Calculated properties

When Fe1 Mo2 Se4 (P-1, no. 2) is calculated with DFT-r2SCAN, the heat of formation is -0.54 eV/atom.